We ran r2SCAN+rVV10 on triclinic In₁₅CuAg₁₆Te₂₄Se₈ (P1, #1) and found that its ρ is 5.94 g/cc, its energy above the convex hull of competing phases is 20 meV atom⁻¹, its cohesive energy is 3.09 eV per atom and its density of states at the Fermi energy is 0.27 per eV per atom.
We ran r2SCAN meta-GGA on tetragonal Al₂Ag₉Ca (I4₁/amd, #141) and found that its ρ is 7.89 g/cc, its energy above the convex hull of competing phases is 36 meV atom⁻¹, its cohesive energy is 3.03 eV per atom and its density of states at the Fermi energy is 0.33 per eV per atom.
We ran r2SCAN meta-GGA on cubic Tc₂PaLu (Fm3̄m, #225) and found that its ρ is 12.97 g/cc, its energy above the convex hull of competing phases is 35 meV atom⁻¹, its cohesive energy is 6.07 eV per atom and its density of states at the Fermi energy is 0.68 per eV per atom.
When trigonal Bi₂Ca₂Se₅ (P3̄m1, #164) is calculated with r2SCAN+rVV10, the ρ is 5.94 g/cc, the energy above the convex hull of competing phases is 15 meV atom⁻¹ and the cohesive energy is 3.83 eV per atom.
We ran r2SCAN+U on cubic V₂TiO₇ (Pa3̄, #205) and found that its ρ is 2.76 g/cc and its energy above the convex hull of competing phases is -17 meV atom⁻¹.
We ran r2SCAN+rVV10 on Mn2Ni (Immm) and found that its ρ is 7.25 g/cc, its energy above the convex hull of competing phases is 1 meV atom⁻¹, its cohesive energy is 4.14 eV per atom and its density of states at the Fermi energy is 0.54 per eV per atom.
When tetragonal Be₂PtTa₂ (P4/mbm, #127) is calculated with r2SCAN meta-GGA, the ρ is 14.51 g/cc, the energy above the convex hull of competing phases is -63 meV atom⁻¹, the cohesive energy is 6.38 eV per atom and the density of states at the Fermi energy is 0.31 per eV per atom.
When tetragonal Zn₄TeSe₃ (I4̄2m, #121) is calculated with r2SCAN+rVV10, the ρ is 5.46 g/cc, the energy above the convex hull of competing phases is 14 meV atom⁻¹ and the cohesive energy is 2.89 eV per atom.
When Sc4P3Se (Cmmm) is calculated with r2SCAN+rVV10, the ρ is 3.84 g/cc, the energy above the convex hull of competing phases is 7 meV atom⁻¹, the cohesive energy is 5.58 eV per atom and the density of states at the Fermi energy is 0.23 per eV per atom.
When chalcopyrite LiGaTe2 (I-42d) is calculated with r2SCAN+rVV10, the ρ is 4.65 g/cc, the energy above the convex hull of competing phases is -20 meV atom⁻¹ and the cohesive energy is 3.12 eV per atom.
We ran r2SCAN meta-GGA on Ti6Pb2O (P-3m1) and found that its ρ is 7.97 g/cc, its energy above the convex hull of competing phases is -4 meV atom⁻¹, its cohesive energy is 4.83 eV per atom and its density of states at the Fermi energy is 0.77 per eV per atom.
Measurements on TiAl (γ, tetragonal, P4/mmm) find a density of 3.84 g/cm³. We ran revTPSS on gamma-TiAl (P4/mmm) and found that its ρ is 3.91 g/cc and its density of states at the Fermi energy is 0.86 per eV per atom.
When CrB-type PtZr is calculated with r2SCAN+rVV10, the ρ is 12.54 g/cc, the energy above the convex hull of competing phases is -131 meV atom⁻¹, the cohesive energy is 7.24 eV per atom and the density of states at the Fermi energy is 0.37 per eV per atom.
We ran GGA-PBEsol on HfTi2N4 (Cmcm) and found that its ρ is 7.76 g/cc, its energy above the convex hull of competing phases is 46 meV atom⁻¹ and its density of states at the Fermi energy is 0.08 per eV per atom.
When triclinic Y₃HfP₄O₁₆ (P1, #1) is calculated with r2SCAN meta-GGA, the ρ is 5.13 g/cc, the energy above the convex hull of competing phases is 142 meV atom⁻¹ and the cohesive energy is 6.33 eV per atom.
We ran r2SCAN meta-GGA on tetragonal GaFe₂Si (P4/mmm, #123) and found that its ρ is 8.00 g/cc, its energy above the convex hull of competing phases is 141 meV atom⁻¹, its cohesive energy is 4.27 eV per atom and its density of states at the Fermi energy is 0.71 per eV per atom.